DFT results

[DFT-r2SCAN] Pr3UO6Cl3 in P6_3/m, hexagonal, neutral uranium-site vacancy, U-rich: unrelaxed formation energy = 20.87 eV, change of net moment without 4f moments = 0.0 μB